Formula  Space group  measured  Method  Remark  Formation energy [eV per atom]
SnO2  Cc  SnO2 (rutile, P42/mnm): formation enthalpy = -580 kJ/mol, or -2 eV/atom  revTPSS  doubtful: it includes the strain energy of another functional's geometry  -1.35
rock salt indium antimonide  Fm-3m  InSb (cubic, F-43m): formation enthalpy = -30.5 kJ/mol (298 K)  r2SCAN+rVV10  -  -0.05